Computed values

bare W(110), HfCl4 adsorbed on a full inhibitor layer of bis(dimethylamino)dimethylsilane (bound by SiMe2(NMe2)2 → SiC4H12N* + C2H6N*; 1.3 per nm²), less one molecule per cell,, 1.48 nm² cell, gas at 10 Pa | transition-state theory on r2SCAN+rVV10 (remark: not checked against measurements; with estimated vibrations) | log10 of the equilibrium site occupancy (fraction of sites) by the intact molecule at 250 °C, neglecting reactions 0.0
amorphous SiO2 with 4.1 OH per 100 Å² of surface, bis(ethylcyclopentadienyl)ruthenium adsorbed on a full inhibitor layer of acetylacetone (enol) (bound by Hacac → C5H7O2* + H*; 0.7 per nm²), 1.45 nm² cell, gas at 10 Pa | transition-state theory on ωB97M-V//r2SCAN+rVV10 (remark: not checked against measurements; one patch of a glass that a learned potential made; the slab has a lower form; with estimated vibrations) | log10 of the equilibrium site occupancy (fraction of sites) by the intact molecule at 250 °C, neglecting reactions -4.4
amorphous HfO2 with 6.7 OH per 100 Å² of surface, tetrakis(dimethylamido)hafnium adsorbed on a full inhibitor layer of acetylacetone (enol) (bound by Hacac + OH* → C5H7O2* + H2O; 3.3 per nm²), less one molecule per cell,, 1.19 nm² cell, gas at 10 Pa | transition-state theory on HSE06-D3(BJ)//r2SCAN+rVV10 (remark: not checked against measurements; one patch of a glass that a learned potential made; with estimated vibrations) | log10 of the equilibrium site occupancy (fraction of sites) by the intact molecule at 250 °C, neglecting reactions -8.2
a-Si3N4 with an areal density of 4.3 per nm² for NH2 and 4.3 per nm² for NH, bis(ethylcyclopentadienyl)ruthenium adsorbed on a full inhibitor layer of 2,2,6,6-tetramethyl-3,5-heptanedione (enol) (bound by Hthd + NH2* → C11H19O2* + NH3; 1.7 per nm²), less one molecule per cell,, 1.16 nm² cell, gas at 10 Pa | transition-state theory on HSE06-D3(BJ)//r2SCAN+rVV10 (remark: not checked against measurements; crowded by its periodic images; one patch of a glass that a learned potential made; the reference layer relaxed to a lower form; the slab has a lower form; with estimated vibrations) | log10 of the equilibrium site occupancy (fraction of sites) by the intact molecule at 250 °C, neglecting reactions -4.9
amorphous Al2O3 with 7.2 OH per 100 Å² of surface, H2 adsorbed on a full inhibitor layer of methanethiol (bound by MeSH + OH* → CH3S* + H2O; 4.5 per nm²), 1.11 nm² cell, gas at 10 Pa | transition-state theory on optB88-vdW//r2SCAN+rVV10 (remark: r2SCAN+rVV10 missed its lab check on layers' densities and losses; one patch of a glass that a learned potential made; the slab has a lower form) | log10 of the equilibrium site occupancy (fraction of sites) by the intact molecule at 250 °C, neglecting reactions -7.3
clean Ru(0001), RuO4 adsorbed on a full inhibitor layer of ethanethiol (bound by EtSH → C2H5S* + ½ H2; 6.3 per nm²), 1.57 nm² cell, gas at 10 Pa | transition-state theory on r2SCAN+rVV10 (remark: not checked against measurements; each molecule is taken to wait as the bound ion; it binds more strongly between the inhibitors; the adsorbed precursor is ionized, so this holds only at about one per cell; with estimated vibrations) | log10 of the equilibrium site occupancy (fraction of sites) by the intact molecule at 250 °C, neglecting reactions 0.0
clean Cu(111), methoxo(methyl)bis(methylcyclopentadienyl)hafnium adsorbed on a full inhibitor layer of ethanol (bound by EtOH → C2H5O* + ½ H2; 4.7 per nm²), less one molecule per cell,, 1.48 nm² cell, gas at 10 Pa | transition-state theory on rev-vdW-DF2//r2SCAN+rVV10 (remark: not checked against measurements; the inhibitors move aside, over an unknown barrier; with estimated vibrations) | log10 of the equilibrium site occupancy (fraction of sites) by the intact molecule at 250 °C, neglecting reactions -8.3
bare Mo(110), MoCl5 adsorbed on a full inhibitor layer of acetylacetone (enol) (bound by Hacac → C5H7O2* + ½ H2; 3.3 per nm²), 1.54 nm² cell, gas at 10 Pa | transition-state theory on rev-vdW-DF2//r2SCAN+rVV10 (remark: not checked against measurements; each molecule is taken to wait as the bound ion; the adsorbed precursor is ionized, so this holds only at about one per cell; with estimated vibrations) | log10 of the equilibrium site occupancy (fraction of sites) by the intact molecule at 400 °C, neglecting reactions -2.8